TiN(111) with a full monolayer of O at the next-layer N lattice sites and 1/3 ML H bonded to O, reaction O-H* + MoOCl4 → O-MoOCl3* + HCl, 0.93 nm² cell, gas at 10 Pa / transition-state theory on optB88-vdW//r2SCAN+rVV10 (remark: r2SCAN+rVV10 missed its lab check on sticking probabilities; a lower path may exist; includes a rearrangement of the surface; with estimated vibrations) / log10 of the net rate per site in s⁻¹, ignoring competing reactions (150 °C) 4.2 / log10 of the net rate per site in s⁻¹, ignoring competing reactions (250 °C) 4.2 / log10 of the net rate per site in s⁻¹, ignoring competing reactions (350 °C) 4.1 / log10 of the net rate per site in s⁻¹, ignoring competing reactions (450 °C) 4.1